When zircon ThGeO4 (-3% uniaxial strain along [100], other dimensions held) is calculated with DFT-HSE06, the theoretical band gap is 5.77 eV.